Calculated properties

r2SCAN+rVV10 gives the reaction C6H17N2Si* + NH3 → SiMe2(NMe2)2 + NH2* at a full inhibitor layer of bis(dimethylamino)dimethylsilane (bound by SiMe2(NMe2)2 → SiC6H17N2* + ½ H2; 1.9 per nm²) on clean ruthenium (0001) surface (1.57 nm² supercell) (remark: the reference surface relaxed to a lower form) a H-C distance at the transition state (a bond that the reaction forms) of 1.35 Å, a N-H distance at the transition state (a bond that the reaction breaks) of 1.36 Å, a C-Ru distance at the transition state (a bond that the reaction breaks) of 2.49 Å, a N-Ru distance at the transition state (a bond that the reaction breaks, shorter of two) of 2.33 Å, a N-Ru distance at the transition state (a bond that the reaction breaks, longer of two) of 2.35 Å and a lower bound on the transition state's imaginary frequency of 1325 cm-1.

r2SCAN with HSE06 band edges predicts that interstitial Mg in wurtzite BeO (P63mc) (with the pure elements as reservoirs) (remark: a lower state may be missing; not checked against measurements) has a formation energy with Fermi level in mid gap of 5.89 eV and a most stable charge with Fermi level in mid gap of 2 e.

RPBE ΔSCF on r2SCAN+rVV10 geometries gives a C atom (in CH3AlCl; bonded to 3 H and Al) of reacted AlMe2Cl (split into CH3AlCl (on Ni and Si) and CH3 (on Si)) on bare NiSi(010), in the setting Pnma, whose b is the shortest axis (coverage 0.89 per nm²) (remark: not checked against measurements; the thin slab distorts; the surface is metastable, as it has a lower form; other products may be lower) a core-level C 1s binding-energy shift (relative to C bonded to 3 H and Al in gaseous AlMe2Cl, after adding the adsorbate-free surface's work function) of -1.89 eV.

DFT-PBEsol predicts that substitutional Sc on the Ta site in θ-tantalum(III) nitride (P-6m2, hexagonal) (remark: not checked against measurements) has a relaxation volume of 0.8 Å³, a slope of the formation energy with tensile biaxial strain in the (001) plane of -68 meV/% and a slope of the formation energy with tensile strain under uniaxial stress along [100] of -24 meV/%.